Computed values

* Si(100)-(2×1), with one H on each dimer atom, surface Si atom (bonded to 3 Si, and to Al of the adsorbate; level with the adsorbate-free surface's top heavy atom) beside the adsorbed product of the step Si-H* + AlCl3 → Si-AlCl2* + HCl, coverage 0.85 per nm²: r2SCAN+rVV10 (remark: the product may have lower forms) length of the shortest silicon–silicon bond 2.36 angstrom, maximum Si–Si bond length 2.41 angstrom, surface–adsorbate Si–Al bond length 2.41 angstrom